With r2SCAN on HSE06 geometries, we obtain for Sn on Ga's site next to a vacancy of Ga in zinc-blende GaAs (F-43m) (charge -1, spin 1/2, about C1 symmetry, nucleus: As with 3 Ga at 2.42 to 2.45 Å, 3.65 Å from the atom with the most spin) (remark: probably depends on the cell's size; sensitive to the k-mesh) a ⁷⁵As nuclear quadrupole coupling constant of -47.3 MHz and an integrated spin magnetization in the atom's Voronoi volume of 0.057 electrons.